Computed values

24R-SiC, under 6 GPa by PBE → calculated smallest direct gap 2.822 eV; vs experimental value: SiC (3C, F-43m) at ambient pressure: smallest direct gap = 6.0 eV (298 K)
tetragonal BaMn2Bi2 (space group I4/mmm), +1.2% isotropic strain within the (100) plane by PBE → magnetic moment 0.0 μB/atom